Computed values

Crystal & Symmetry & System & Functional & Remark & Result \\
\hline
NaCa2IO6 & R-3 & - & HSE06 hybrid DFT & - & computed band gap 4.9 eV \\
KPtTl & Pnma & - & r2SCAN meta-GGA & - & logarithmic mean energy of the phonons that couple in r2SCAN 7.1 meV; product of λ and the phonons' mean square energy 20 meV² \\
ThGeO4 & Cmcm & - & r2SCAN meta-GGA & - & net magnetic moment 0.0 μB/atom \\
CrS$_2$Tl & R3m & - & r2SCAN+rVV10 & - & density 6.54 g/cm³; energy above competing phases 1 meV/atom; cohesive energy 3.92 eV/atom \\
CdO$_2$Sr & P6$_3$mc & - & r2SCAN meta-GGA & - & net magnetic moment 0.0 μB/atom \\
Cl$_4$Ga$_2$Te$_3$Zn$_2$ & P1 & - & r2SCAN+rVV10 & - & net magnetic moment 0.0 μB/atom \\
AuNa$_2$P & Cmcm & - & r2SCAN meta-GGA & without LO-TO splitting & highest zone-center phonon frequency 344 cm-1 \\
Cu$_2$MgZr & Fm-3m & - & r2SCAN meta-GGA & - & volume 16 Å³/atom \\
NaS$_3$SbSn & P3m1 & - & DFT (PBE) & - & net magnetic moment 0.0 μB/atom \\
perovskite GaO$_3$Y & - & - & DD-r2SCANH with spin-orbit coupling & - & computed band gap 6.9 eV \\
Cl$_2$I$_2$MgTl$_2$ & I4/mmm & - & r2SCAN meta-GGA & - & electronic permittivity by r2SCAN 4.69 \\
La2CoBe3 & Pmm2 & - & r2SCAN+rVV10 & the magnetic order is undecided & net magnetic moment 0.0 μB/atom \\
Al$_5$Pt$_4$Si$_3$ & P-42m & wavelength: 585, thickness: 10 & PBEsol, from the optical spectrum & - & plasma energy of the free electrons 5.73 eV \\
CaIn$_6$Mg & P4/mmm & species: O2 & r2SCAN meta-GGA & - & energy given off on taking up O2 11.22 eV per molecule; mass that the first step takes up as O2 2.1 % \\
AsBiO$_3$ & P2$_1$/m & - & r2SCAN meta-GGA & - & volume 15 Å³/atom \\
LiLu2In & Fm-3m & - & PBEsol with the coupling to phonons & - & Sommerfeld coefficient γ 7.03 mJ/(mol K²) \\